Calculated properties

PET-OMat-S (machine-learned potential) run on ZnHgSeTe (R3m) finished: wavenumber of the lowest-lying optical phonon at the Brillouin zone centre (negative if imaginary) = 30.35 cm-1
PET-OMAD-S (machine-learned potential) run on ZnSe (P63mc), on the lattice of ZnS finished: wavenumber of the lowest-lying optical phonon at the Brillouin zone centre (negative if imaginary) = 29.11 cm-1
DFT (PBEsol) run on NaNbO3 (Amm2) finished: wavenumber of the lowest-lying optical phonon at the Brillouin zone centre (negative if imaginary) = 54.47 cm-1, average high-frequency dielectric constant = 5.350, n_avg (long-wavelength limit, mean over directions) = 2.313
MACE-MPA-0 (machine-learned potential) run on RuIr3GeSi3 (R3) finished: wavenumber of the lowest-lying optical phonon at the Brillouin zone centre (negative if imaginary) = 77.17 cm-1
DFT (PBEsol) run on ZrO2 (Pca21), -1% biaxial strain in the (001) plane finished: wavenumber of the lowest-lying optical phonon at the Brillouin zone centre (negative if imaginary) = 125.7 cm-1
PET-OMat-S+D3(BJ) (machine-learned potential) run on BaFe2HfO6 (R3) finished: wavenumber of the lowest-lying optical phonon at the Brillouin zone centre (negative if imaginary) = 117.0 cm-1
PBE+D3(BJ) run on TlRbSn2I6 (P4/mmm) finished: wavenumber of the lowest-lying optical phonon at the Brillouin zone centre (negative if imaginary) = -55.82 cm-1
r2SCAN meta-GGA run on TiSi2-type RuAl2, +2% uniaxial strain along [100] finished: wavenumber of the lowest-lying optical phonon at the Brillouin zone centre (negative if imaginary) = 122.0 cm-1
PET-OMat-S+D3(BJ) (machine-learned potential) run on Na3HI2 (P4/mmm) finished: wavenumber of the lowest-lying optical phonon at the Brillouin zone centre (negative if imaginary) = -148.6 cm-1
PET-OMat-S (machine-learned potential) run on TiTaRu2 (P4/mmm) finished: wavenumber of the lowest-lying optical phonon at the Brillouin zone centre (negative if imaginary) = 126.2 cm-1
DFT (PBE) run on Mg7ZnO8 (P2/m), +1.5% biaxial strain in the (010) plane finished: wavenumber of the lowest-lying optical phonon at the Brillouin zone centre (negative if imaginary) = 120.5 cm-1, average high-frequency dielectric constant = 3.420, n_avg (long-wavelength limit, mean over directions) = 1.849
r2SCAN meta-GGA run on BeZn3Te4 (P3m1) finished: wavenumber of the lowest-lying optical phonon at the Brillouin zone centre (negative if imaginary) = 38.06 cm-1